Computed values

When YTiAl₂O₆ in #146 is calculated with MACE-MPA-0 (machine-learned potential), the lowest Γ-point phonon frequency excluding acoustic modes (imaginary reported as negative) is 154.7 cm-1. When rock-salt NbC in Fm-3m (-1.6% biaxial strain in the (001) plane) is calculated with DFT-LDA, the lowest Γ-point phonon frequency excluding acoustic modes (imaginary reported as negative) is 526.9 cm-1. When cubic ReO₃ in #221 is calculated with r2SCAN meta-GGA, the lowest Γ-point phonon frequency excluding acoustic modes (imaginary reported as negative) is 340.6 cm-1. When Ni₃Ag₃Sn₂ in #6 is calculated with PET-OMat-S (machine-learned potential), the lowest Γ-point phonon frequency excluding acoustic modes (imaginary reported as negative) is 49.18 cm-1. We ran optB88-vdW on HfTe2 in P-3m1 and found that its lowest Γ-point phonon frequency excluding acoustic modes (imaginary reported as negative) is 96.21 cm-1. We ran DFT (PBEsol) on ordered Hf₀.₅Zr₀.₅ in #187 (+1% (0001) biaxial strain) and found that its lowest Γ-point phonon frequency excluding acoustic modes (imaginary reported as negative) is 82.86 cm-1. When OsP2 in Pnnm (on the lattice of OsAs2) is calculated with DFT (PBE), the lowest Γ-point phonon frequency excluding acoustic modes (imaginary reported as negative) is 108.1 cm-1. When Hg₂ZnTe₃ in #5 is calculated with DFT (PBE), the lowest Γ-point phonon frequency excluding acoustic modes (imaginary reported as negative) is 22.03 cm-1.